Calculated properties

| Compound | Case | Functional | Remark | IR intensity per cell with the field normal to the surface [km/mol] |
|---|---|---|---|---|
| hydroxylated α-cristobalite SiO₂(101) (single silanols, 4.9 OH/nm²) | band of the O-H stretch of OH bonded to Hf and Si (one mode per cell) at the reacting site after the step O-H* + HfCp(NMe2)3 → O-Hf(NMe2)3* + CpH, 1.6 nm² cell | PBEsol | not checked against measurements; the product may have lower forms | 12 |